Simulation summary

1. cubic Fe3 Si1 in Fm-3m: DFT-PBE (remark: without LO-TO splitting) highest zone-center phonon 331 cm⁻¹
2. orthorhombic Hf2 La1 Na1 O6 in Amm2, at 2 GPa: HSE06@PBE calculated smallest direct gap 5.896 eV
3. Nb1 S1 Se1, ultrathin sheet, on the lattice of MoSSe: DFT-PBEsol density of states within about 0.2 eV of the Fermi level 0.905 states/eV per atom
4. trigonal Mo1 Pt1 Se4 in P3m1: TPSS calculated band gap 0.00 eV